Computed values

r2SCAN+rVV10 gives the SbAsO4 (011) surface (P21/m) (terminated by Sb over O and 2 O) an outer atoms move out from slab middle (Sb) of -0.31 Å.
r2SCAN+rVV10 predicts that a random substitutional alloy of Mg0.875Mn0.125Te (P63mc) has a mixing energy of 2.9 meV/atom, an interaction parameter of 0.054 eV per shared site, a density of 3.90 g/cm³ and a volume above Vegard's law of 0.1 %.
r2SCAN+rVV10 with HSE06 band edges gives As on the In site (As_In) in chalcopyrite In0.5Ga0.5As (in the growth that favours it most) a formation energy with Fermi level at valence band top (charge +2) of 0.69 eV, a formation energy with Fermi level at valence band top (charge +1) of 0.84 eV, a formation energy with Fermi level at valence band top (charge 0) of 1.39 eV and a formation energy with Fermi level at valence band top (charge -1) of 2.90 eV.
r2SCAN+rVV10 with HSE06 band edges predicts that a K dopant on a Ba site (K_Ba) in Ba3In2P4 (C2/c) (site 8f at 0.12 0.37 0.54, in the growth that favours it most) has a formation energy with Fermi level in mid gap of -0.06 eV.
r2SCAN with HSE06 band edges gives a Co dopant on a Ta site (Co_Ta) in monoclinic LaTaO4 (P21/c) (in the growth that favours it most) a formation energy with Fermi level at valence band top (charge -3) of 9.05 eV and a formation energy with Fermi level at valence band top (charge -4) of 13.93 eV.
r2SCAN meta-GGA predicts that the (02-21) surface of Sr4RhO6 (R-3c) (ending in O (out of Sr2O2) over O and Sr2Rh, from the bulk band edges) has an ionization energy of 3.65 eV.
HSE06 hybrid DFT predicts that an O dopant on a Te site (O_Te) in InSiTe3 (C2/m) (site 8j at 0.24 0.17 0.74) has a transition level above valence band (+2/0) of 0.65 eV and a transition level below conduction band (+2/0) of 0.45 eV.
r2SCAN meta-GGA gives Fe on Ga's site next to S on O's site in beta-Ga2O3 (C2/m) (remark: Fe_Ga–S_O(+4) may not be converged) a transition level above valence band (+4/+2) of 0.30 eV.
HSE06 hybrid DFT gives a N dopant on a P site adjacent to an In vacancy (N_P–V_In) in InP (remark: N_P–v_In(+1) can rearrange into a lower defect; the host may rearrange around N_P–v_In(+1); N_P–v_In can rearrange into a lower defect; v_In(0) can rearrange into a lower defect; the host may rearrange around v_In(0); v_In can rearrange into a lower defect) a binding energy (positive if they attract) (N_P(0) + v_In(0) + h⁺ → N_P–v_In(+1)) of 1.23 eV.
r2SCAN+rVV10 predicts that Ti2Te3 (P21/m) has a nearest neighbours (Ti–Te) of 2.69 Å.
r2SCAN+rVV10 gives RhPoAt (C2/m) a layer electron affinity of 3.93 eV, a layer thickness between outermost nuclei of 3.25 Å, a layer spacing in the crystal of 6.23 Å and a shortest contact between layers of 3.95 Å.
r2SCAN meta-GGA gives a self-trapped hole in Sr3WN4 (Pmn21) a trapping energy of 0.11 eV, a level above valence band of 0.43 eV and a distortion energy of 0.32 eV.
r2SCAN+U gives a (310) slab of Y2MnO4(AsO4) (I-4m2) (terminated by O over O, O, YAs and O, from the bulk band edges) an ionization energy of 7.27 eV.
r2SCAN meta-GGA gives the NdCuW2O8 (-111) surface (P-1) (terminated by O over O and O) (remark: 4f levels left out) a tensile surface stress averaged over directions of 1.9 N/m.
r2SCAN meta-GGA gives the dilute limit of Mn doping in CrNiP (Pnma) (remark: it replaces Cr; with a chemical potential of -0.87 eV for the replaced atom) a heat of solution from its element of -0.99 eV.
r2SCAN meta-GGA predicts that a (100) slab of AgSnO(PO4) (C2/c) (terminated by O over O and AgSnOP) has a surface energy of 0.59 J/m2.
r2SCAN meta-GGA predicts that a neutral Ag vacancy (V_Ag) in Ag2HgGeS4 (Pc) (site 2a at 0.23 0.32 0.75, Ag-rich) has a defect formation energy of 0.94 eV.
r2SCAN with HSE06 band edges gives N on O's site in Tl2(IO3)3 (P-1) (site 2i at 0.47 0.62 0.81, in equilibrium with the phases into which the crystal would decompose) (remark: further charges may be stable) a formation energy with Fermi level at valence band top (charge +3) of 1.53 eV, a formation energy with Fermi level at valence band top (charge +2) of 1.99 eV, a formation energy with Fermi level at valence band top (charge +1) of 3.71 eV, a formation energy with Fermi level at valence band top (charge 0) of 5.24 eV and a formation energy with Fermi level at valence band top (charge -1) of 6.87 eV.
DD-RSH-CAM predicts that a Mo dopant on a La site (Mo_La) in hexagonal La2O3 has an emission width at 300 K (electron capture at charge +3) of 0.80 eV.
r2SCAN+U predicts that the (20-1) surface of NiMn4O8 (C2/m) (ending in half a plane of Ni over 2 O) has a calculated gap at face of 1.08 eV.
r2SCAN with HSE06 band edges gives O on P's site in Zn2Si2As3P (C2) (in the growth that favours it most) a formation energy with Fermi level in mid gap of 2.21 eV.
r2SCAN meta-GGA gives the EuIrAl4Si2 (001) surface (P4/mmm) (terminated by a half-occupied layer of Eu over Si) an outer atoms move out from slab middle (Eu) of -0.29 Å.
r2SCAN on a learned potential's paths predicts that O migration by the vacancy mechanism in calcium ferrite-type CaAl2O4 (Pnma) (charge: -2, path: the easiest that leads in all three directions) has a migration barrier in all three directions of 1.43 eV.
r2SCAN meta-GGA predicts that the (11-1) surface of SrRuO3 (P21/m) (ending in O over O and Ru) has an outer atoms move out from slab middle (O) of -0.25 Å.
r2SCAN meta-GGA predicts that C on O's site next to N on O's site in alpha-quartz SiO2 (P3221) (remark: C_O–N_O(-1) has rearranged away from the named sites; C_O–N_O(-1) may not be converged; C_O–N_O(-3) may not be converged) has a transition level above valence band (-1/-3) of 5.60 eV.
r2SCAN meta-GGA predicts that the (103) surface of TmPt2Si2 (I4/mmm) (ending in Pt over Si) has an outer atoms move out from slab middle (Pt) of -0.41 Å.
HSE06 hybrid DFT predicts that the Ca–vacancy pair moving on the B sublattice in zinc-blende BAs (F-43m) (4- charge state) (remark: The guest and the vacancy have formal charges of one sign, so they may repel, and be kept together only by the definition; The r2SCAN search in 216 sites also met a path whose top is at only about 3.2 eV) has a migration barrier (in all three dimensions) of 3.99 eV.
r2SCAN meta-GGA predicts that the cubic antiperovskite Ca3GeO (100) surface (Pm-3m) (terminated by a half-occupied layer of Ca2O over CaGe) (remark: The ionisation energy lies outside the usual range, so it may be wrong) has a tensile surface stress averaged over directions of 0.7 N/m.
r2SCAN with HSE06 band edges predicts that Nb on W's site in CaWO4 (I41/a) (remark: further charges may be stable) has a transition level above valence band (0/-1) of 1.49 eV and a transition level below conduction band (0/-1) of 4.20 eV.
r2SCAN meta-GGA predicts that the (0001) surface of CaIr3Si7 (R-3c) (ending in half a plane of Ca over 3 Si) has an outer atoms move out from slab middle (Ca) of -0.01 Å.
r2SCAN with HSE06 band edges predicts that a F dopant on an O site (F_O) in Al2Ge2O7 (C2/c) (site 4e at 0 0.67 0.25) has a transition level above valence band (+1/-1) of 3.86 eV and a transition level below conduction band (+1/-1) of 1.76 eV.
HSE06 hybrid DFT predicts that interstitial Li (Li_i) in SnO (Pmn21) has a transition level above valence band (+1/0) of 2.04 eV and a transition level below conduction band (+1/0) of 0.04 eV.